{"formula": "Cu1 La1 Se2", "sg": "P21/c, #14", "case": "P incorporated on the Se sublattice (3-fold site), 1 of 16 replaced", "xc": "r²SCAN", "substitution energy [eV]": 1.63}